| Compound | Space group | Case | Functional | Remark | Energy relative to the ferromagnetically initialized configuration [meV per V atom] |
|---|---|---|---|---|---|
| Pt2 S6 V1 | R-3 | spin-restricted | mBEEF | doubtful: it includes the strain energy of another functional's geometry | 434.5 |